Relaxed structures from a DFT study of a Ga vacancy near the interface of pseudomorphic Al0.5Ga0.5N on GaN(0001)

They can include metastable forms and reference structures, such as a clean host or a free molecule. Learned potentials proposed many of the starting structures, and made any amorphous part.

A periodic cell (Al40Ga119N160, charge +4, net moment 1 μB), relaxed in HSE06:
319
Lattice="12.7344 0 0 0 11.0283 0 0 0 25.6158" pbc="T T T"
N 3.181 1.831 0.681
N 6.373 1.828 0.73
N 9.558 1.847 0.684
N 0.01 1.85 0.746
N 1.584 4.608 0.681
N 7.99 4.612 0.675
N 11.164 4.605 0.738
N 0.014 7.356 0.698
N 3.174 7.375 0.735
N 6.39 7.381 0.677
N 9.569 7.362 0.726
N 1.594 10.127 0.744
N 4.775 10.126 0.698
N 7.973 10.119 0.727
N 11.151 10.113 0.686
N 4.795 4.613 0.807
Ga 3.147 3.66 1.224
Ga 1.594 0.929 1.342
Ga 4.767 0.929 1.322
Ga 7.983 0.923 1.322
Ga 11.143 0.918 1.314
Ga 0.01 3.685 1.341
Ga 6.443 3.659 1.254
Ga 9.575 3.679 1.311
Ga 1.589 6.433 1.326
Ga 7.976 6.45 1.304
Ga 11.158 6.446 1.332
Ga 4.792 6.516 1.257
Ga -0.001 9.193 1.323
Ga 3.186 9.217 1.333
Ga 6.374 9.219 1.313
Ga 9.568 9.199 1.325
N 7.963 0.934 3.299
N 11.145 0.916 3.294
N 1.614 0.951 3.346
N 4.746 0.965 3.344
N 0.045 3.685 3.343
N 3.201 3.69 3.26
N 6.418 3.679 3.288
N 9.576 3.684 3.296
N 1.616 6.398 3.347
N 11.163 6.441 3.306
N 4.795 6.485 3.292
N 7.968 6.45 3.289
N 0.014 9.184 3.307
N 3.189 9.206 3.312
N 6.359 9.223 3.299
N 9.559 9.197 3.297
Ga 4.814 4.623 3.355
Ga 6.377 1.841 3.892
Ga 9.561 1.844 3.911
Ga 12.719 1.834 3.921
Ga 3.171 1.909 3.922
Ga 1.648 4.56 3.923
Ga 8.002 4.622 3.889
Ga 11.168 4.609 3.909
Ga 0.017 7.346 3.93
Ga 3.185 7.373 3.897
Ga 6.4 7.39 3.891
Ga 9.572 7.364 3.912
Ga 1.591 10.122 3.913
Ga 4.769 10.139 3.924
Ga 7.974 10.12 3.898
Ga 11.15 10.105 3.918
N 9.541 1.846 5.883
N 12.688 1.819 5.885
N 6.346 1.854 5.869
N 7.991 4.628 5.866
N 11.2 4.6 5.881
N 0.069 7.286 5.9
N 9.571 7.344 5.881
N 3.184 7.364 5.875
N 6.391 7.395 5.869
N 1.586 10.146 5.884
N 7.97 10.114 5.869
N 11.151 10.08 5.885
N 4.735 10.207 5.901
N 3.054 2.188 6.075
N 1.837 4.319 6.075
Ga 7.99 0.885 6.526
Ga 11.109 0.881 6.531
Ga 9.625 3.675 6.523
Ga 11.163 6.433 6.535
Ga 7.988 6.464 6.539
Ga 0.004 9.163 6.528
Ga 9.56 9.176 6.526
Ga 3.151 9.266 6.539
Ga 6.375 9.288 6.525
Ga 1.484 0.915 6.568
Ga 4.76 1.014 6.58
Ga 6.721 3.507 6.629
Ga 12.693 3.601 6.567
Ga 1.655 6.404 6.583
Ga 4.795 6.839 6.635
N 2.806 3.461 6.683
N 3.037 3.594 8.091
N 1.539 0.893 8.487
N 4.75 0.926 8.488
N 7.93 0.92 8.469
N 11.11 0.904 8.476
N 12.685 3.648 8.487
N 6.35 3.668 8.454
N 9.523 3.673 8.465
N 1.586 6.417 8.491
N 4.756 6.435 8.457
N 7.945 6.435 8.474
N 11.129 6.423 8.48
N 3.166 9.181 8.477
N 6.343 9.191 8.465
N 9.53 9.185 8.474
N 12.718 9.172 8.472
Ga 4.764 4.595 9.024
Ga 3.131 1.776 9.091
Ga 9.531 1.831 9.134
Ga 1.51 4.591 9.091
Ga 11.105 4.597 9.146
Ga 12.706 7.348 9.138
Ga 9.547 7.357 9.138
Ga 1.557 10.08 9.148
Ga 4.758 10.098 9.139
Ga 7.95 10.104 9.137
Ga 11.123 10.097 9.132
Ga 6.349 1.804 9.163
Ga 12.682 1.812 9.159
Ga 7.973 4.621 9.154
Ga 3.142 7.361 9.166
Ga 6.393 7.369 9.154
N 3.159 1.851 11.014
N 1.586 4.577 11.014
N 4.725 4.573 10.961
N 6.345 1.833 11.076
N 9.531 1.835 11.068
N 12.706 1.827 11.084
N 7.936 4.594 11.069
N 11.118 4.588 11.079
N 3.165 7.346 11.078
N 6.349 7.347 11.069
N 9.531 7.345 11.076
N 12.723 7.343 11.07
N 1.574 10.1 11.079
N 4.757 10.109 11.067
N 7.936 10.103 11.074
N 11.129 10.101 11.07
Ga 1.57 0.915 11.717
Ga 4.747 0.917 11.725
Ga 7.947 0.913 11.731
Ga 11.115 0.905 11.742
Ga 3.157 3.667 11.716
Ga 6.339 3.675 11.701
Ga 9.53 3.665 11.743
Ga 12.715 3.667 11.717
Ga 1.57 6.419 11.726
Ga 4.756 6.419 11.701
Ga 7.945 6.432 11.744
Ga 11.126 6.43 11.729
Ga 3.168 9.191 11.734
Ga 6.346 9.191 11.741
Ga 9.536 9.186 11.727
Ga 12.713 9.181 11.741
N 6.373 3.697 13.636
N 4.792 6.437 13.636
N 1.613 0.936 13.65
N 4.724 0.902 13.67
N 7.972 0.935 13.663
N 11.097 0.899 13.687
N 0.021 3.693 13.65
N 3.141 3.657 13.658
N 9.504 3.656 13.686
N 1.549 6.405 13.671
N 7.914 6.414 13.684
N 11.159 6.449 13.663
N 3.201 9.202 13.663
N 6.32 9.17 13.684
N 9.566 9.206 13.663
N 12.692 9.169 13.686
Al 3.167 1.836 14.278
Ga 6.352 1.841 14.29
Al 9.534 1.834 14.286
Ga 12.724 1.838 14.293
Al 1.577 4.59 14.278
Ga 4.762 4.593 14.296
Al 7.94 4.592 14.277
Ga 11.132 4.595 14.296
Ga 3.174 7.345 14.29
Al 6.349 7.346 14.277
Al 12.721 7.347 14.281
Ga 9.541 7.353 14.301
Ga 1.581 10.109 14.297
Al 4.759 10.108 14.282
Ga 7.948 10.108 14.3
Al 11.127 10.105 14.285
N 3.142 1.822 16.163
N 9.508 1.819 16.17
N 0.021 1.855 16.239
N 6.383 1.858 16.236
N 1.553 4.574 16.163
N 4.793 4.611 16.238
N 7.912 4.575 16.164
N 11.162 4.61 16.241
N 6.321 7.331 16.164
N 12.696 7.331 16.167
N 3.204 7.366 16.236
N 9.569 7.367 16.245
N 1.612 10.127 16.241
N 4.733 10.094 16.167
N 7.976 10.126 16.245
N 11.101 10.089 16.17
Al 1.589 0.923 16.815
Ga 4.756 0.916 16.82
Al 7.953 0.923 16.814
Ga 11.124 0.913 16.819
Ga 3.164 3.671 16.823
Al 6.362 3.68 16.816
Ga 9.53 3.671 16.819
Al 12.732 3.679 16.814
Ga 1.575 6.426 16.82
Al 4.771 6.436 16.817
Ga 7.938 6.427 16.819
Al 11.14 6.436 16.814
Al 3.18 9.193 16.812
Ga 6.347 9.184 16.819
Al 9.547 9.194 16.817
Ga 12.716 9.184 16.819
N 1.622 0.942 18.706
N 7.986 0.943 18.706
N 0.031 3.699 18.706
N 6.394 3.699 18.709
N 4.804 6.454 18.709
N 11.172 6.455 18.705
N 3.212 9.21 18.704
N 9.58 9.213 18.707
N 4.738 0.905 18.776
N 11.107 0.904 18.773
N 3.148 3.661 18.779
N 9.513 3.662 18.775
N 1.557 6.417 18.776
N 7.921 6.417 18.776
N 6.33 9.173 18.775
N 12.699 9.174 18.774
Ga 0.003 1.845 19.34
Al 3.173 1.838 19.344
Ga 6.371 1.846 19.343
Al 9.541 1.838 19.339
Al 1.582 4.594 19.344
Ga 4.779 4.603 19.347
Al 7.949 4.594 19.343
Ga 11.147 4.603 19.339
Ga 3.188 7.36 19.344
Al 6.356 7.352 19.343
Ga 9.556 7.36 19.339
Al 12.724 7.352 19.34
Ga 1.595 10.116 19.34
Al 4.764 10.108 19.339
Ga 7.962 10.117 19.339
Al 11.133 10.109 19.34
N 3.147 1.826 21.245
N 9.518 1.823 21.237
N 1.559 4.579 21.244
N 7.924 4.579 21.243
N 6.33 7.338 21.244
N 12.7 7.338 21.237
N 4.739 10.095 21.237
N 11.11 10.094 21.238
N 0.029 1.86 21.306
N 6.397 1.862 21.313
N 4.806 4.619 21.32
N 11.174 4.618 21.305
N 3.215 7.376 21.314
N 9.583 7.375 21.306
N 1.621 10.132 21.307
N 7.989 10.132 21.306
Al 1.593 0.926 21.863
Ga 4.766 0.917 21.856
Al 7.967 0.927 21.861
Ga 11.134 0.918 21.861
Al 0.003 3.682 21.862
Ga 3.175 3.677 21.865
Al 6.374 3.684 21.869
Ga 9.546 3.675 21.857
Ga 1.58 6.435 21.857
Al 4.78 6.444 21.87
Ga 7.953 6.435 21.855
Al 11.15 6.441 21.863
Al 3.187 9.202 21.865
Ga 6.358 9.194 21.857
Al 9.557 9.199 21.861
Ga 12.725 9.19 21.862
N 1.626 0.946 23.771
N 4.744 0.905 23.831
N 8 0.947 23.768
N 11.115 0.907 23.835
N 0.039 3.7 23.769
N 6.407 3.704 23.79
N 9.528 3.664 23.829
N 1.56 6.423 23.832
N 7.934 6.425 23.828
N 4.813 6.463 23.791
N 11.186 6.459 23.771
N 3.22 9.223 23.775
N 6.336 9.185 23.831
N 9.592 9.219 23.767
N 12.706 9.176 23.836
N 3.158 3.666 23.857
Ga 0.007 1.848 24.38
Al 3.182 1.831 24.374
Ga 6.376 1.833 24.363
Al 9.556 1.844 24.384
Al 1.582 4.606 24.375
Ga 4.789 4.609 24.372
Al 7.977 4.607 24.372
Ga 11.156 4.605 24.376
Al 0.001 7.359 24.392
Ga 3.178 7.371 24.366
Al 6.381 7.37 24.373
Ga 9.567 7.365 24.37
Ga 1.594 10.122 24.38
Al 4.775 10.117 24.388
Ga 7.973 10.119 24.37
Al 11.146 10.114 24.387

A periodic cell (Al40Ga119N160, charge +3), relaxed in HSE06:
319
Lattice="12.7344 0 0 0 11.0283 0 0 0 25.6158" pbc="T T T"
N 0.015 1.849 0.737
N 3.19 1.817 0.668
N 6.387 1.821 0.715
N 9.566 1.836 0.683
N 1.595 4.596 0.684
N 7.99 4.596 0.679
N 11.171 4.592 0.742
N 0.014 7.345 0.694
N 3.181 7.359 0.733
N 6.387 7.356 0.677
N 9.569 7.351 0.725
N 1.599 10.109 0.722
N 4.783 10.101 0.676
N 7.977 10.105 0.722
N 11.154 10.109 0.682
N 4.792 4.592 0.789
Ga 1.6 0.914 1.338
Ga 4.781 0.907 1.312
Ga 7.989 0.912 1.325
Ga 11.155 0.915 1.322
Ga 3.151 3.635 1.267
Ga 6.433 3.649 1.269
Ga 9.579 3.667 1.321
Ga 1.593 6.423 1.334
Ga 7.976 6.434 1.311
Ga 11.16 6.434 1.337
Ga 4.79 6.481 1.276
Ga 0.005 9.186 1.32
Ga 3.192 9.206 1.33
Ga 6.377 9.197 1.312
Ga 9.573 9.191 1.328
Ga 0.026 3.679 1.361
N 1.602 0.919 3.29
N 4.796 0.911 3.272
N 7.984 0.916 3.295
N 11.162 0.922 3.297
N 3.195 3.641 3.283
N 6.415 3.661 3.296
N 9.584 3.675 3.302
N 1.61 6.407 3.338
N 4.785 6.449 3.306
N 7.971 6.428 3.291
N 11.157 6.428 3.307
N 0.009 9.18 3.292
N 3.194 9.197 3.3
N 6.377 9.183 3.289
N 9.569 9.185 3.295
N 0.067 3.694 3.363
Ga 4.793 4.579 3.436
Ga 0.023 1.833 3.928
Ga 6.381 1.806 3.887
Ga 9.574 1.833 3.917
Ga 8.001 4.6 3.896
Ga 11.181 4.597 3.926
Ga 0.005 7.352 3.917
Ga 3.179 7.373 3.901
Ga 6.395 7.356 3.898
Ga 9.568 7.353 3.914
Ga 1.591 10.117 3.915
Ga 4.789 10.111 3.917
Ga 7.978 10.101 3.896
Ga 11.156 10.11 3.914
Ga 3.203 1.798 3.978
Ga 1.679 4.58 3.965
N 3.192 1.74 5.853
N 0.009 1.848 5.898
N 6.38 1.804 5.863
N 9.56 1.84 5.888
N 7.982 4.599 5.874
N 11.206 4.598 5.899
N 6.374 7.33 5.874
N 9.548 7.339 5.885
N 12.721 7.346 5.886
N 3.158 7.393 5.878
N 1.555 10.104 5.882
N 4.802 10.089 5.887
N 7.978 10.091 5.868
N 11.135 10.111 5.881
N 1.778 4.574 6.116
Ga 1.629 0.946 6.482
Ga 4.731 0.936 6.486
Ga 8 0.871 6.514
Ga 11.155 0.914 6.522
Ga 9.625 3.667 6.519
Ga 7.973 6.435 6.536
Ga 11.136 6.433 6.534
Ga 6.395 9.226 6.514
Ga 9.563 9.179 6.52
Ga 12.713 9.205 6.517
Ga 3.16 9.282 6.508
Ga 6.683 3.474 6.606
Ga 0.011 3.634 6.59
Ga 1.567 6.561 6.579
Ga 4.75 6.793 6.623
N 2.983 4.345 6.762
N 3.01 4.138 8.011
N 6.33 3.679 8.444
N 1.55 0.925 8.47
N 4.774 0.92 8.464
N 7.937 0.929 8.47
N 11.12 0.929 8.478
N 9.51 3.682 8.468
N 12.66 3.672 8.516
N 7.94 6.438 8.479
N 11.113 6.439 8.488
N 1.539 6.512 8.501
N 4.762 6.495 8.478
N 3.165 9.215 8.473
N 6.369 9.195 8.468
N 9.532 9.197 8.477
N 12.694 9.209 8.473
Ga 4.771 4.651 9.025
Ga 6.351 1.815 9.144
Ga 9.534 1.844 9.125
Ga 7.955 4.622 9.141
Ga 11.077 4.61 9.148
Ga 1.421 4.686 9.119
Ga 9.532 7.369 9.134
Ga 12.666 7.399 9.148
Ga 1.541 10.089 9.126
Ga 4.784 10.081 9.122
Ga 7.955 10.119 9.132
Ga 11.111 10.128 9.129
Ga 3.159 1.538 9.186
Ga 12.694 1.833 9.15
Ga 3.134 7.399 9.162
Ga 6.393 7.383 9.15
N 3.164 1.846 11.046
N 1.571 4.604 11.03
N 4.724 4.591 10.967
N 6.344 1.845 11.071
N 9.53 1.848 11.068
N 12.707 1.841 11.087
N 7.928 4.603 11.066
N 11.108 4.603 11.087
N 3.158 7.364 11.083
N 6.348 7.358 11.074
N 9.523 7.358 11.079
N 12.707 7.364 11.082
N 1.569 10.116 11.072
N 4.759 10.118 11.063
N 7.935 10.116 11.076
N 11.122 10.119 11.074
Ga 1.549 0.919 11.734
Ga 4.771 0.917 11.742
Ga 7.948 0.925 11.723
Ga 11.111 0.921 11.738
Ga 3.152 3.69 11.701
Ga 6.334 3.686 11.696
Ga 9.52 3.676 11.739
Ga 12.703 3.681 11.719
Ga 1.561 6.446 11.732
Ga 4.752 6.436 11.699
Ga 7.939 6.44 11.739
Ga 11.115 6.444 11.732
Ga 3.165 9.207 11.728
Ga 6.349 9.198 11.739
Ga 9.532 9.198 11.725
Ga 12.705 9.2 11.741
N 3.136 3.663 13.649
N 6.37 3.704 13.635
N 4.788 6.446 13.637
N 1.608 0.943 13.661
N 4.727 0.908 13.679
N 7.97 0.943 13.66
N 11.094 0.908 13.688
N 0.015 3.702 13.654
N 9.498 3.663 13.686
N 1.544 6.418 13.676
N 7.911 6.42 13.684
N 11.154 6.457 13.667
N 3.199 9.214 13.662
N 6.319 9.177 13.685
N 9.563 9.214 13.664
N 12.689 9.18 13.689
Al 3.166 1.845 14.276
Ga 6.355 1.85 14.291
Al 9.532 1.842 14.283
Ga 12.718 1.847 14.296
Al 1.573 4.599 14.274
Ga 4.758 4.6 14.29
Al 7.936 4.599 14.275
Ga 11.126 4.603 14.295
Ga 3.171 7.355 14.288
Al 6.347 7.353 14.274
Ga 9.536 7.361 14.299
Al 12.716 7.357 14.281
Ga 1.579 10.114 14.3
Al 4.758 10.112 14.283
Ga 7.946 10.116 14.297
Al 11.124 10.114 14.284
N 3.141 1.827 16.16
N 9.506 1.823 16.168
N 0.019 1.859 16.24
N 6.383 1.861 16.236
N 1.551 4.578 16.16
N 4.79 4.614 16.233
N 7.91 4.578 16.162
N 11.16 4.614 16.24
N 6.32 7.335 16.161
N 12.693 7.336 16.166
N 3.203 7.371 16.234
N 9.566 7.372 16.244
N 1.611 10.13 16.243
N 4.732 10.096 16.167
N 7.975 10.13 16.243
N 11.099 10.094 16.169
Al 1.588 0.927 16.813
Ga 4.755 0.919 16.818
Al 7.953 0.926 16.814
Ga 11.122 0.917 16.819
Ga 3.163 3.675 16.821
Al 6.361 3.683 16.814
Ga 9.528 3.674 16.817
Al 12.73 3.683 16.813
Ga 1.573 6.43 16.817
Al 4.77 6.439 16.813
Ga 7.936 6.43 16.818
Al 11.138 6.439 16.813
Al 3.179 9.196 16.813
Ga 6.347 9.186 16.818
Al 9.546 9.197 16.815
Ga 12.714 9.188 16.819
N 1.622 0.942 18.702
N 7.986 0.942 18.703
N 0.031 3.699 18.702
N 6.394 3.699 18.704
N 4.804 6.453 18.703
N 11.172 6.455 18.702
N 3.212 9.21 18.702
N 9.58 9.212 18.704
N 4.739 0.904 18.771
N 11.107 0.903 18.771
N 3.148 3.661 18.773
N 9.513 3.661 18.771
N 1.557 6.416 18.771
N 7.921 6.416 18.772
N 6.33 9.172 18.771
N 12.698 9.174 18.772
Ga 0.004 1.846 19.34
Al 3.173 1.837 19.343
Ga 6.371 1.846 19.343
Al 9.541 1.837 19.339
Al 1.582 4.594 19.343
Ga 4.779 4.602 19.346
Al 7.949 4.593 19.343
Ga 11.147 4.603 19.34
Al 6.356 7.349 19.342
Ga 3.188 7.358 19.343
Ga 9.555 7.359 19.34
Al 12.724 7.351 19.34
Ga 1.595 10.116 19.34
Al 4.765 10.107 19.338
Ga 7.963 10.116 19.34
Al 11.133 10.108 19.34
N 3.149 1.821 21.237
N 9.519 1.819 21.233
N 1.56 4.575 21.238
N 7.926 4.574 21.238
N 6.332 7.331 21.238
N 12.701 7.332 21.233
N 4.741 10.089 21.231
N 11.11 10.09 21.234
N 0.031 1.857 21.301
N 6.399 1.858 21.306
N 4.807 4.613 21.311
N 11.176 4.614 21.302
N 3.216 7.369 21.307
N 9.584 7.369 21.303
N 1.623 10.127 21.302
N 7.991 10.127 21.301
Al 1.595 0.922 21.863
Ga 4.767 0.912 21.857
Al 7.97 0.922 21.862
Ga 11.136 0.914 21.863
Al 0.006 3.679 21.864
Ga 3.176 3.672 21.867
Al 6.375 3.68 21.87
Ga 9.547 3.67 21.862
Ga 1.582 6.429 21.862
Al 4.781 6.436 21.872
Ga 7.954 6.429 21.86
Al 11.151 6.435 21.867
Al 3.189 9.194 21.863
Ga 6.36 9.187 21.858
Al 9.559 9.194 21.863
Ga 12.726 9.184 21.863
N 1.629 0.938 23.763
N 4.749 0.895 23.822
N 8.006 0.938 23.762
N 11.119 0.9 23.829
N 0.043 3.696 23.765
N 3.159 3.657 23.844
N 6.409 3.697 23.781
N 9.531 3.656 23.829
N 1.563 6.413 23.83
N 7.936 6.414 23.827
N 11.187 6.45 23.77
N 4.815 6.451 23.784
N 3.223 9.21 23.764
N 6.342 9.171 23.824
N 9.595 9.21 23.764
N 12.707 9.167 23.829
Ga 0.012 1.844 24.385
Al 3.186 1.824 24.378
Ga 6.382 1.828 24.364
Al 9.56 1.835 24.389
Al 1.589 4.596 24.385
Ga 4.788 4.596 24.384
Al 7.977 4.596 24.38
Ga 11.162 4.596 24.386
Al 0.004 7.35 24.395
Ga 3.184 7.36 24.374
Al 6.38 7.355 24.379
Ga 9.569 7.356 24.376
Ga 1.599 10.112 24.377
Al 4.779 10.103 24.384
Ga 7.975 10.11 24.374
Al 11.149 10.108 24.389

A periodic cell (Al40Ga119N160, charge +3), relaxed in HSE06:
319
Lattice="12.7344 0 0 0 11.0283 0 0 0 25.6158" pbc="T T T"
N 3.184 1.836 0.68
N 6.374 1.833 0.732
N 9.56 1.847 0.686
N 0.014 1.853 0.749
N 1.588 4.609 0.68
N 7.989 4.611 0.678
N 11.167 4.605 0.74
N 0.016 7.357 0.699
N 3.177 7.374 0.736
N 6.388 7.379 0.679
N 9.57 7.362 0.727
N 1.596 10.13 0.744
N 4.776 10.129 0.697
N 7.974 10.12 0.728
N 11.153 10.115 0.688
N 4.793 4.612 0.79
Ga 3.15 3.663 1.249
Ga 4.765 0.933 1.335
Ga 7.983 0.925 1.329
Ga 11.147 0.92 1.323
Ga 6.434 3.666 1.267
Ga 9.576 3.68 1.32
Ga 1.591 6.43 1.339
Ga 7.976 6.45 1.311
Ga 11.161 6.446 1.34
Ga 4.792 6.505 1.27
Ga 0.003 9.195 1.331
Ga 3.187 9.218 1.339
Ga 6.373 9.218 1.319
Ga 9.569 9.201 1.332
Ga 1.601 0.934 1.358
Ga 0.018 3.688 1.357
N 7.966 0.935 3.3
N 11.148 0.919 3.296
N 1.623 0.958 3.349
N 4.749 0.966 3.34
N 0.053 3.69 3.348
N 3.201 3.69 3.266
N 6.415 3.683 3.294
N 9.579 3.686 3.3
N 1.617 6.4 3.344
N 11.165 6.442 3.309
N 4.795 6.48 3.298
N 7.97 6.45 3.291
N 0.018 9.189 3.309
N 3.19 9.209 3.313
N 6.36 9.222 3.3
N 9.561 9.198 3.3
Ga 4.807 4.619 3.421
Ga 6.377 1.839 3.9
Ga 9.565 1.844 3.92
Ga 12.726 1.838 3.935
Ga 8.004 4.622 3.9
Ga 11.177 4.607 3.924
Ga 0.022 7.349 3.938
Ga 3.182 7.376 3.905
Ga 6.399 7.389 3.9
Ga 9.575 7.364 3.919
Ga 1.594 10.132 3.927
Ga 4.769 10.143 3.931
Ga 7.974 10.12 3.905
Ga 11.154 10.108 3.927
Ga 3.179 1.915 3.978
Ga 1.657 4.566 3.979
N 9.54 1.844 5.887
N 12.682 1.816 5.89
N 6.351 1.852 5.87
N 7.987 4.624 5.871
N 11.21 4.594 5.891
N 0.071 7.293 5.903
N 9.57 7.342 5.884
N 3.183 7.37 5.876
N 6.386 7.389 5.873
N 7.968 10.111 5.873
N 11.15 10.079 5.889
N 1.589 10.162 5.892
N 4.737 10.207 5.902
N 3.07 2.163 6.06
N 1.82 4.349 6.061
Ga 7.984 0.888 6.528
Ga 11.117 0.885 6.534
Ga 9.63 3.674 6.528
Ga 11.169 6.43 6.535
Ga 7.985 6.461 6.541
Ga 0.014 9.17 6.53
Ga 9.56 9.175 6.528
Ga 3.15 9.266 6.539
Ga 6.366 9.285 6.528
Ga 1.519 0.963 6.567
Ga 4.733 1.034 6.563
Ga 6.692 3.516 6.626
Ga 0.013 3.608 6.567
N 3.04 3.599 6.589
Ga 1.66 6.369 6.565
Ga 4.785 6.809 6.631
N 3.076 3.619 8.137
N 1.536 0.892 8.495
N 4.745 0.928 8.482
N 7.927 0.917 8.472
N 11.106 0.902 8.48
N 12.681 3.647 8.496
N 6.346 3.671 8.456
N 9.52 3.673 8.47
N 1.585 6.412 8.485
N 4.756 6.43 8.459
N 7.944 6.435 8.476
N 11.127 6.422 8.482
N 3.164 9.181 8.479
N 6.341 9.19 8.468
N 9.528 9.183 8.478
N 12.717 9.17 8.476
Ga 4.707 4.563 8.995
Ga 3.124 1.809 9.069
Ga 9.528 1.831 9.131
Ga 1.533 4.57 9.068
Ga 7.96 4.616 9.148
Ga 11.109 4.592 9.142
Ga 12.713 7.342 9.129
Ga 6.381 7.361 9.147
Ga 9.546 7.353 9.135
Ga 1.557 10.087 9.142
Ga 4.752 10.106 9.13
Ga 7.946 10.102 9.134
Ga 11.124 10.095 9.129
Ga 6.341 1.808 9.152
Ga 12.682 1.813 9.154
Ga 3.14 7.356 9.154
N 3.158 1.851 11.011
N 1.585 4.576 11.012
N 4.724 4.572 10.959
N 6.343 1.833 11.073
N 9.528 1.834 11.07
N 12.703 1.825 11.086
N 7.935 4.593 11.069
N 11.116 4.588 11.08
N 3.163 7.345 11.074
N 6.348 7.347 11.068
N 9.529 7.345 11.077
N 12.721 7.342 11.068
N 1.572 10.099 11.08
N 4.755 10.109 11.065
N 7.934 10.102 11.075
N 11.127 10.1 11.071
Ga 1.572 0.916 11.707
Ga 4.741 0.919 11.714
Ga 7.942 0.914 11.724
Ga 11.114 0.905 11.736
Ga 3.157 3.667 11.707
Ga 6.331 3.678 11.689
Ga 9.527 3.666 11.736
Ga 12.717 3.669 11.707
Ga 1.569 6.413 11.714
Ga 4.754 6.411 11.689
Ga 7.942 6.431 11.736
Ga 11.126 6.429 11.722
Ga 3.167 9.188 11.724
Ga 6.343 9.189 11.733
Ga 9.534 9.186 11.722
Ga 12.713 9.179 11.734
N 1.612 0.935 13.648
N 0.019 3.693 13.648
N 6.372 3.696 13.632
N 4.791 6.436 13.632
N 4.723 0.902 13.667
N 7.97 0.935 13.661
N 11.095 0.898 13.687
N 3.139 3.656 13.658
N 9.502 3.655 13.685
N 1.548 6.405 13.668
N 7.913 6.413 13.682
N 11.158 6.449 13.662
N 3.2 9.202 13.66
N 6.319 9.169 13.681
N 9.564 9.206 13.662
N 12.69 9.168 13.685
Al 3.166 1.836 14.271
Ga 6.35 1.841 14.281
Al 9.533 1.834 14.28
Ga 12.724 1.838 14.284
Al 1.577 4.59 14.271
Ga 4.76 4.593 14.287
Al 7.937 4.591 14.27
Ga 11.132 4.594 14.289
Ga 3.173 7.344 14.28
Al 6.347 7.346 14.269
Al 12.721 7.346 14.274
Ga 9.539 7.352 14.294
Ga 1.58 10.109 14.288
Al 4.758 10.108 14.274
Ga 7.946 10.108 14.294
Al 11.127 10.104 14.279
N 3.141 1.822 16.16
N 9.507 1.819 16.168
N 0.02 1.855 16.235
N 6.383 1.857 16.233
N 1.552 4.575 16.16
N 4.792 4.611 16.235
N 7.912 4.575 16.161
N 11.162 4.61 16.238
N 6.32 7.332 16.16
N 12.695 7.331 16.163
N 3.204 7.366 16.232
N 9.568 7.367 16.243
N 1.611 10.127 16.238
N 4.732 10.093 16.163
N 7.976 10.125 16.242
N 11.1 10.089 16.167
Al 1.588 0.923 16.808
Ga 4.755 0.916 16.814
Al 7.952 0.923 16.809
Ga 11.124 0.913 16.813
Ga 3.164 3.671 16.816
Al 6.361 3.68 16.811
Ga 9.53 3.671 16.813
Al 12.731 3.679 16.808
Ga 1.574 6.426 16.814
Al 4.77 6.436 16.81
Ga 7.937 6.427 16.813
Al 11.139 6.436 16.809
Al 3.18 9.193 16.806
Ga 6.346 9.184 16.813
Al 9.546 9.194 16.812
Ga 12.716 9.184 16.813
N 1.622 0.942 18.702
N 7.986 0.943 18.703
N 0.031 3.699 18.702
N 6.394 3.699 18.705
N 4.803 6.454 18.705
N 11.172 6.456 18.702
N 3.212 9.211 18.7
N 9.579 9.213 18.704
N 4.738 0.905 18.772
N 11.106 0.904 18.771
N 3.148 3.661 18.774
N 9.513 3.662 18.771
N 1.557 6.417 18.772
N 7.921 6.417 18.773
N 6.329 9.174 18.771
N 12.699 9.175 18.771
Ga 0.003 1.846 19.337
Al 3.173 1.838 19.34
Ga 6.37 1.847 19.34
Al 9.541 1.838 19.337
Al 1.582 4.595 19.34
Ga 4.779 4.603 19.343
Al 7.949 4.595 19.34
Ga 11.147 4.603 19.337
Ga 3.188 7.361 19.34
Al 6.356 7.352 19.34
Ga 9.555 7.36 19.337
Al 12.725 7.352 19.337
Ga 1.595 10.117 19.337
Al 4.764 10.108 19.336
Ga 7.962 10.117 19.337
Al 11.133 10.109 19.338
N 3.148 1.826 21.24
N 9.518 1.823 21.235
N 1.559 4.58 21.24
N 7.924 4.58 21.24
N 6.331 7.338 21.24
N 12.7 7.338 21.234
N 4.739 10.095 21.234
N 11.11 10.095 21.235
N 0.03 1.861 21.303
N 6.397 1.863 21.309
N 4.806 4.619 21.315
N 11.175 4.619 21.303
N 3.215 7.376 21.31
N 9.583 7.375 21.304
N 1.622 10.133 21.305
N 7.989 10.133 21.304
Al 1.594 0.927 21.864
Ga 4.766 0.918 21.857
Al 7.967 0.928 21.862
Ga 11.135 0.919 21.863
Al 0.004 3.683 21.863
Ga 3.175 3.677 21.865
Al 6.374 3.685 21.869
Ga 9.546 3.675 21.859
Ga 1.58 6.435 21.859
Al 4.78 6.444 21.87
Ga 7.953 6.435 21.857
Al 11.15 6.441 21.865
Al 3.187 9.202 21.866
Ga 6.357 9.195 21.859
Al 9.558 9.199 21.862
Ga 12.726 9.19 21.863
N 1.627 0.947 23.769
N 4.745 0.906 23.829
N 8.001 0.948 23.768
N 11.117 0.908 23.834
N 0.04 3.701 23.768
N 3.158 3.667 23.849
N 6.408 3.705 23.785
N 9.529 3.665 23.83
N 1.561 6.423 23.83
N 7.934 6.425 23.828
N 4.814 6.464 23.786
N 11.187 6.46 23.771
N 3.22 9.223 23.774
N 6.336 9.185 23.831
N 9.593 9.219 23.767
N 12.707 9.177 23.835
Ga 0.01 1.85 24.388
Al 3.182 1.835 24.381
Ga 6.376 1.836 24.369
Al 9.557 1.845 24.389
Al 1.585 4.606 24.381
Ga 4.788 4.609 24.378
Al 7.976 4.607 24.378
Ga 11.159 4.606 24.383
Al 0.003 7.359 24.397
Ga 3.18 7.371 24.373
Al 6.379 7.369 24.378
Ga 9.568 7.365 24.376
Ga 1.596 10.125 24.387
Al 4.776 10.119 24.393
Ga 7.973 10.12 24.375
Al 11.147 10.115 24.392
